Simulation summary

cubic rocksalt (B1) GaN with lithium and silicon substituting 8.33% and 16.7% of the cations, respectively, fully relaxed, single Ga36Si8Li4N48 SQS
functional: r2SCAN+rVV10
average Bader charge of Ga: 1.75 e
average Bader charge of Li: 0.89 e
average Bader charge of Si: 3.11 e
average Bader charge of N: -1.91 e